Compound & System & Method & Remark & Result \\
\hline
monoclinic (P21/c) ZrO2 with N on 3.12% of the anion sites and F on 3.12% of the anion sites & relaxed lattice, Zr32O60N2F2 simulation cell & r²SCAN+rVV10 & - & effective coordination number of Zr 6.7; mean bond length of Zr 2.145 Å; effective coordination number of O 3.4; mean bond length of O 2.144 Å; effective coordination number of N 3.9; mean bond length of N 2.138 Å \\
rutile (110) TiO2/ZrO2 SL & period of 1 + 1 cation planes, relaxed to zero stress, Pc symmetry & r²SCAN+rVV10 & not checked against measurements & effective coordination number of Zr 6; largest displacement of Zr from its ideal site 0.03 Å; largest displacement of O from its ideal site 0.09 Å \\
ferroelectric Pca21-phase ZrO2 with uncompensated V_O (3.12% of O sites) & (001) thin film biaxially strained by +2%, Zr32O62 simulation cell & r²SCAN+rVV10 & - & effective coordination number of Zr 6.4; mean bond length of Zr 2.156 Å; effective coordination number of O 3.4; mean bond length of O 2.156 Å \\
monoclinic (P21/c) ZrO2 & stress-free & r²SCAN+rVV10 & - & effective coordination number of Zr 6.7; mean bond length of Zr 2.142 Å; effective coordination number of O 3.4; mean bond length of O 2.143 Å \\
perovskite modification of PbZrO3 & fully relaxed, space group R3c & r²SCAN+rVV10 & not checked against measurements & effective coordination number of Zr 5.8; largest displacement of Zr from its ideal site 0.22 Å; largest displacement of O from its ideal site 0.29 Å \\
perovskite modification of SrZrO3 & orthorhombic Pnma, zero stress & r²SCAN+rVV10 & not checked against measurements & effective coordination number of Zr 6; largest displacement of Zr from its ideal site 0.00 Å; largest displacement of O from its ideal site 0.45 Å \\
monoclinic (P21/c) ZrO2 with N on 6.25% of the anion sites and compensating vacancies on 3.12% of the O sites & stress-free, Zr32O58N4 cell & r²SCAN+rVV10 & - & effective coordination number of Zr 6.5; mean bond length of Zr 2.141 Å; effective coordination number of O 3.4; mean bond length of O 2.143 Å; effective coordination number of N 3.8; mean bond length of N 2.134 Å \\
antipolar Pbca HfO2 doped with 25 cat.% Zr that successively fills adjacent cation planes perpendicular to the b axis of the polar phase & relaxed lattice, Hf24Zr8O64 simulation cell & r²SCAN+rVV10 & - & effective coordination number of Zr 6.8; mean bond length of Zr 2.147 Å; effective coordination number of Hf 6.9; mean bond length of Hf 2.135 Å; effective coordination number of O 3.5; mean bond length of O 2.136 Å \\